Computed values

According to optB88-vdW, SnGeO2 (space group Cmc21) (at 3 GPa) has a calculated band gap of 1.4 eV. As measured, unstrained Pd2Al3 (P-3m1) has a density of 6.132 g/cm³ (X-ray). As measured, unstrained Pd2Al3 (hexagonal, P-3m1) has a = 4.216, c = 5.166 Å (X-ray diffraction). According to DFT (PBEsol), delta-Pd<sub>2</sub>Al<sub>3</sub> (space group P-3m1) (biaxial ε<sub>∥</sub> = -1.5%, (11-20) plane) has a lattice constant a of 4.166 Å, a lattice constant c of 5.086 Å, a density of 6.297 g/cm³, a mean distance to the nearest neighbour of 2.496 Å, a shortest distance from Pd to its first shell of neighbours of 2.491 Å and a longest distance from Pd to its first shell of neighbours of 2.906 Å. According to WC, Cu2 La1 (space group P6/mmm) (at a pressure of 2 GPa) has a density of states within about 0.2 eV of the Fermi level of 0.609 states/eV per atom and a mean Fermi velocity of 5.325 10⁵ m/s. At the PET-OMAD-S (machine-learned potential) level, As1 Nb3 P2 (space group C2) (biaxial ε<sub>∥</sub> = -0.8%, (001) plane) shows a volume of 16 Å³/atom. At the DFT (LDA) level, Mo1 Se4 Sn1 (space group P-3m1) shows a density of states within about 0.4 eV of the Fermi level of 0.311 states/eV per atom. At the DFT (r2SCAN) level, In3GaTe2Se2 (space group C2) (-2.4% uniaxial strain along [001]) shows an energy relative to the unstrained cell of 2.739 meV/atom and a uniaxial stress, positive in tension of -1.156 GPa. At the SevenNet-0+D3(BJ) (machine-learned potential) level, Ba1 O6 Sn1 Sr1 Zr1 (space group P4/nmm) shows a highest zone-centre vibration of the computed cell of 781.8 cm⁻¹ and an energy relative to the F-43m order of -3.941 meV/atom. According to DFT (r2SCAN), Cd1 F12 V2 (space group I-42d) has a net magnetic moment of 0.0 μB/atom.